First-principles data

Calculations on cleavage through a sheet of As on Ru sites in the (0001) plane of Ru (space group P63/mmc) (3.95 As per nm² or 1 per 4 primitive cells of the plane, neutral cell, cut between atomic planes 2.13 Å apart) with RPBE on rescaled r2SCAN geometries (remark: not checked against measurements; may be of another magnetic state) yield a change in rigid work of separation per As atom relative to the pure crystal of -1.91 eV, an ideal cleavage strength (rigid separation, estimated at the opening where the r2SCAN stress peaks) of 27.7 GPa and a relative change in cohesive strength vs. the pure crystal (estimated at the r2SCAN peak-stress separation) of -20.7 %.